DFT results

With r2SCAN and PBEsol+U, we obtain for zinc manganese selenide (ZnMnSe2) [P3m1] (remark: signs depend on the cell's orientation) an e15 coefficient of 0.06 C/m², an e22 coefficient of -0.07 C/m², an e31 coefficient of 0.06 C/m² and an e33 coefficient of -0.07 C/m².
Calculations on SrAg2SnSe3S [P1] with r2SCAN+rVV10 and r2SCAN (remark: signs depend on the cell's orientation) yield an e11 coefficient of -0.17 C/m², an e12 coefficient of -0.03 C/m², an e13 coefficient of -0.16 C/m², an e14 coefficient of -0.03 C/m², an e15 coefficient of -0.21 C/m² and an e16 coefficient of -0.12 C/m².
Calculations on CsH2AsO4 [Fdd2] with r2SCAN meta-GGA (remark: signs depend on the cell's orientation) yield an e15 coefficient of 0.02 C/m², an e24 coefficient of 0.02 C/m², an e31 coefficient of 0.10 C/m², an e32 coefficient of 0.06 C/m² and an e33 coefficient of -0.04 C/m².
Calculations on gadolinium molybdenum oxide (Gd5Mo2O12) [P1] with r2SCAN+U and HSE06 (remark: signs depend on the cell's orientation) yield an e21 coefficient of -0.05 C/m², an e22 coefficient of -0.01 C/m², an e23 coefficient of -0.01 C/m², an e24 coefficient of -0.04 C/m², an e25 coefficient of 0.02 C/m² and an e26 coefficient of -0.03 C/m².
With r2SCAN+rVV10 and r2SCAN, we obtain for gamma-Hf(H2PO4)(PO4)·2H2O (remark: signs depend on the cell's orientation) an e14 coefficient of 0.00 C/m², an e16 coefficient of -0.03 C/m², an e21 coefficient of -0.25 C/m², an e22 coefficient of 0.05 C/m², an e23 coefficient of -0.05 C/m² and an e25 coefficient of -0.20 C/m².
Calculations on ordered BeSnAs1.5P0.5 [C2] with r2SCAN meta-GGA (remark: signs depend on the cell's orientation) yield an e34 coefficient of 0.05 C/m² and an e36 coefficient of 0.05 C/m².
Calculations on ordered BaZr0.5Ti0.5N2 [P4mm] with r2SCAN meta-GGA (remark: signs depend on the cell's orientation) yield an e15 coefficient of -0.03 C/m², an e31 coefficient of 0.48 C/m² and an e33 coefficient of -0.95 C/m².
Calculations on PdSi3P4 [I-42m] with r2SCAN meta-GGA (remark: signs depend on the cell's orientation) yield an e14 coefficient of 0.69 C/m² and an e36 coefficient of 0.80 C/m².
Calculations on GeSi7O16 [P3121] with r2SCAN meta-GGA (remark: signs depend on the cell's orientation) yield an e11 coefficient of 0.18 C/m² and an e14 coefficient of 0.07 C/m².
With r2SCAN meta-GGA, we obtain for Ag2AlBSe4 [I-4] (remark: signs depend on the cell's orientation) an e14 coefficient of 0.42 C/m², an e15 coefficient of -0.05 C/m², an e31 coefficient of -0.09 C/m² and an e36 coefficient of -0.03 C/m².
Calculations on aluminum orthophosphate [I-4] with r2SCAN meta-GGA (remark: signs depend on the cell's orientation) yield an e14 coefficient of 0.06 C/m², an e15 coefficient of -0.10 C/m², an e31 coefficient of -0.26 C/m² and an e36 coefficient of 0.20 C/m².
Calculations on AgHgPS4 [Pc] with r2SCAN meta-GGA (remark: signs depend on the cell's orientation) yield an e11 coefficient of 0.44 C/m², an e12 coefficient of -0.12 C/m², an e13 coefficient of -0.32 C/m², an e15 coefficient of -0.11 C/m², an e24 coefficient of 0.15 C/m² and an e26 coefficient of -0.18 C/m².
Calculations on Ba3(BO3)(PO4) [P63mc] with r2SCAN meta-GGA (remark: signs depend on the cell's orientation) yield an e15 coefficient of 0.00 C/m², an e31 coefficient of -0.25 C/m² and an e33 coefficient of -0.43 C/m².
Calculations on Sr2MgSb2 [Cmc21] with r2SCAN+rVV10 and r2SCAN (remark: signs depend on the cell's orientation) yield an e15 coefficient of -0.01 C/m², an e24 coefficient of -0.21 C/m², an e31 coefficient of 0.06 C/m², an e32 coefficient of -0.40 C/m² and an e33 coefficient of 0.56 C/m².
Calculations on ordered ZnGe0.5Si0.5N2 [P21] with r2SCAN meta-GGA (remark: signs depend on the cell's orientation) yield an e34 coefficient of -0.28 C/m² and an e36 coefficient of 0.02 C/m².
Calculations on FeTa2S6 [Cm] with r2SCAN+rVV10 and r2SCAN (remark: signs depend on the cell's orientation) yield an e11 coefficient of 0.58 C/m², an e12 coefficient of -0.57 C/m², an e13 coefficient of 0.03 C/m², an e15 coefficient of 0.00 C/m², an e24 coefficient of -0.02 C/m² and an e26 coefficient of -0.59 C/m².